Simulation summary

- SiC (#156), holes: HSE06 + SOC Seebeck coefficient at 600 K (doping 1e+21 per cm³) 119 μV/K